ωB97X-D3(BJ) run on entrance-channel complex of the gas-phase Ta(CH₃)₃Cl₂ + GeH₄ → TaH(CH₃)₃Cl + GeH₃Cl exchange reaction, spin-zero state finished: r_Ta–Cl (bond cleaved in the reaction) = 2.33 angstrom, tantalum-chlorine bond order from Mayer analysis for the bond that the reaction breaks = 1.12, r_Ge–H (bond cleaved in the reaction) = 1.54 angstrom, germanium-hydrogen bond order from Mayer analysis for the bond that the reaction breaks = 0.93, d(Ta–H) for the bond formed by the reaction = 3.26 angstrom, Mayer bond order (MBO) of the Ta–H bond created during the reaction = 0.04